Simulation summary

HSE gives the Ga_N defect in wurtzite gallium mononitride (charge -1, spin 1/2, about Cs symmetry, nucleus: Ga with 3 N at 1.93 to 1.96 Å and 1 Ga at 2.26 Å, 2.26 Å from the atom with the most spin) a ⁶⁹Ga quadrupole coupling constant of -8.25 MHz, an asymmetry parameter of the electric-field-gradient (EFG) tensor of 0.22, a spin density integrated over the atom's Voronoi cell of 0.168 electrons, a PAW-sphere s spin population of the atom of 0.037 electrons, a local p-channel spin population (PAW-sphere projection) of 0.092 electrons and a d-orbital spin population in the atom's PAW sphere of 0.012 electrons.